Simulation summary

According to DD-r2SCAN, a Mg dopant on an Al site ($\mathrm{Mg_{Al}}$) in aluminum nitride (energetically preferred configuration in each charge state) (remark: not checked against measurements) has a relaxation volume (charge 0) of 5.4 Å³, a slope of the formation energy with tensile biaxial strain in the (001) plane (charge 0) of -182 meV/% and a slope of the formation energy with tensile strain under uniaxial stress along [100] (charge 0) of -65 meV/%.
At the DD-r2SCAN level, a pair made of As on a lattice site and an interstitial O atom ($\mathrm{As_{Si}}$–$\mathrm{O_{i}}$) in silicon (energetically preferred configuration in each charge state) shows a relaxation volume (charge +1, Fermi level at the valence band top) of 14.0 Å³, a relaxation volume (charge +1, Fermi level at the conduction band bottom) of 11.3 Å³, a slope of the formation energy with tensile biaxial strain in the (001) plane (charge +1, Fermi level at the valence band top) of -110 meV/%, a slope of the formation energy with tensile strain under uniaxial stress along [110] (charge +1, Fermi level at the valence band top, minimum over orientations) of -106 meV/% and a slope of the formation energy with tensile strain under uniaxial stress along [110] (charge +1, Fermi level at the valence band top, maximum over orientations) of 3 meV/%.
At the DD-r2SCAN level, a Ru dopant on a Hf site ($\mathrm{Ru_{Hf}}$) in baddeleyite-type hafnia (energetically preferred configuration in each charge state) (remark: not checked against measurements) shows a relaxation volume (charge -1, Fermi level at the valence band top) of 1.3 Å³ and a relaxation volume (charge -1, Fermi level at the conduction band bottom) of 0.0 Å³.
According to r²SCAN, Mn on a lattice site ($\mathrm{Mn_{Cu}}$) in copper (remark: the same calculation in PBEsol missed its lab check) has a relaxation volume of 3.5 Å³, a slope of the formation energy with tensile biaxial strain in the (111) plane of -46 meV/% and a slope of the formation energy with tensile strain under uniaxial stress along [100] of -6 meV/%.
At the r²SCAN level, off-center F on Mo's site in trimolybdenum silicide [Pm$\bar{3}$n] shows a relaxation volume (216-site supercell) of -0.7 Å³, a distance from the defect atom to the nearest Mo atom of 2.11 Å, a displacement of the F defect atom from the center of its site of 0.92 Å and a Bader charge of the F defect atom of -0.78 e.
According to DD-r2SCAN, a Sb dopant on a Si site ($\mathrm{Sb_{Si}}$) in quartz (silicon dioxide) [P3$_{2}$21] (energetically preferred configuration in each charge state) (remark: not checked against measurements) has a relaxation volume (charge +1, Fermi level at the valence band top) of 2.7 Å³, a relaxation volume (charge +1, Fermi level at the conduction band bottom) of 23.4 Å³, a slope of the formation energy with tensile biaxial strain in the (001) plane (charge +1, Fermi level at the valence band top) of -1 meV/%, a slope of the formation energy with tensile strain under uniaxial stress along [100] (charge +1, Fermi level at the valence band top, minimum over orientations) of -12 meV/% and a slope of the formation energy with tensile strain under uniaxial stress along [100] (charge +1, Fermi level at the valence band top, maximum over orientations) of 23 meV/%.
At the HSEsol level, Y on Ge's site in rutile GeO2 [P42/mnm] (in its lowest form at each charge) (remark: not checked against measurements) shows a relaxation volume (charge +1, Fermi level at the valence band top) of 16.5 Å³ and a relaxation volume (charge +1, Fermi level at the conduction band bottom) of 24.9 Å³.
According to DD-r2SCAN, Li on Zn's site next to Sn on Ga's site in InGaZnO4 [P2/m] (with its cations ordered, in its lowest form at each charge) (remark: not checked against measurements) has a relaxation volume (charge 0) of 5.1 Å³, a slope of the formation energy with tensile biaxial strain in the (001) plane (charge 0) of -52 meV/% and a slope of the formation energy with tensile strain under uniaxial stress along [100] (charge 0) of -17 meV/%.
According to r²SCAN, an interstitial O atom ($\mathrm{O_{i}}$) in titanium trialuminide [I4/mmm] (a further low-energy site, O surrounded by 1 Ti and 4 Al, offset 1.83 Å from the closest undisplaced Ti position) (remark: rough, from a coarse k-mesh) has a relaxation volume of 5.1 Å³.
According to r²SCAN, an interstitial N atom ($\mathrm{N_{i}}$) in vanadium trialuminide [I4/mmm] (Strukturbericht D0_22) has a relaxation volume (256-site supercell) of 5.8 Å³ and a distance from the defect atom to the nearest Al atom of 1.95 Å.
At the r²SCAN level, an interstitial As atom ($\mathrm{As_{i}}$) in diamond (carbon) (most stable configuration on the diffusion path) (remark: this method missed its lab check) shows a relaxation volume (charge +1, Fermi level at the valence band top) of 21.6 Å³ and a relaxation volume (charge +1, Fermi level at the conduction band bottom) of 22.4 Å³.
At the HSE06 level, O on N's site next to O on N's site in BN [F-43m] (in its lowest form at each charge) (remark: not checked against measurements) shows a relaxation volume (charge 0) of 4.0 Å³, a slope of the formation energy with tensile biaxial strain in the (001) plane (charge 0, minimum over orientations) of -248 meV/%, a slope of the formation energy with tensile biaxial strain in the (001) plane (charge 0, maximum over orientations) of 23 meV/%, a slope of the formation energy with tensile strain under uniaxial stress along [110] (charge 0, minimum over orientations) of -303 meV/% and a slope of the formation energy with tensile strain under uniaxial stress along [110] (charge 0, maximum over orientations) of 53 meV/%.
At the HSE06 level, a pair made of a P dopant on a Si site and an interstitial H atom ($\mathrm{P_{Si}}$–$\mathrm{H_{i}}$) in β-silicon nitride (energetically preferred configuration in each charge state) (remark: not checked against measurements) shows a relaxation volume (charge 0) of 2.4 Å³, a slope of the formation energy with tensile biaxial strain in the (001) plane (charge 0) of -190 meV/%, a slope of the formation energy with tensile strain under uniaxial stress along [100] (charge 0, minimum over orientations) of -70 meV/% and a slope of the formation energy with tensile strain under uniaxial stress along [100] (charge 0, maximum over orientations) of -28 meV/%.
According to r²SCAN, a pair made of a vacancy on the Al sublattice and an interstitial H atom ($\mathrm{V_{Al}}$–$\mathrm{H_{i}}$) in theta-aluminum oxide (energetically preferred configuration in each charge state) (remark: not checked against measurements) has a relaxation volume (charge -1, Fermi level at the valence band top) of -2.9 Å³ and a relaxation volume (charge -1, Fermi level at the conduction band bottom) of -10.1 Å³.
According to r²SCAN, the Ir self-interstitial ($\mathrm{Ir_{i}}$) in Al$_{3}$Ir [P6$_{3}$/mmc] (lowest-energy non-dumbbell interstitial found, in an open site) (remark: the crystal distorts easily, so it may depend on the cell; may depend on the cell's size) has a relaxation volume (144-site supercell) of 9.6 Å³ and a Bader charge of the interstitial Ir atom of -3.54 e.
At the DD-r2SCAN level, a S dopant on a C site ($\mathrm{S_{C}}$) in 4H-silicon carbide (energetically preferred configuration in each charge state) (remark: not checked against measurements) shows a relaxation volume (charge +2, Fermi level at the valence band top) of 9.6 Å³, a relaxation volume (charge +2, Fermi level at the conduction band bottom) of 10.5 Å³, a slope of the formation energy with tensile biaxial strain in the (001) plane (charge +2, Fermi level at the valence band top) of -326 meV/% and a slope of the formation energy with tensile strain under uniaxial stress along [100] (charge +2, Fermi level at the valence band top) of -130 meV/%.